DFT results

monoclinic HfO2 (P21/c, monoclinic), Mo at the Hf position (Mo_Hf), charge -2, spin 1, about C1 symmetry, nucleus: O with 2 Hf at 2.01 to 2.03 Å and 1 Mo at 2.06 Å, 2.06 Å from the atom with the most spin
functional: r2SCAN on HSE06 geometries
remark: this charge is never the stable one; in a test radical the isotropic part was over 25% off the all-electron value
isotropic ¹⁷O hyperfine constant A_iso: -3.60 MHz
¹⁷O anisotropic hfi parameter (A∥ − a)/2: 2.54 MHz

α-quartz SiO2, complex of C at the O position and P at the Si position (C_O–P_Si), charge +1, spin 1, about C1 symmetry, nucleus: O with 2 Si at 1.60 to 1.62 Å, 2.79 Å from the atom with the most spin
functional: r2SCAN on HSE06 geometries
remark: in a test radical the isotropic part was over 25% off the all-electron value
isotropic ¹⁷O hyperfine constant A_iso: -1.25 MHz
¹⁷O anisotropic hfi parameter (A∥ − a)/2: -2.38 MHz